L12 CrPd3 (Pm-3m)
functional: DFT-PBEsol
density of states within about 0.4 eV of the Fermi energy: 1.153 states/eV per atom
maximum spin magnetic moment on a single atom: 3.018 Bohr magnetons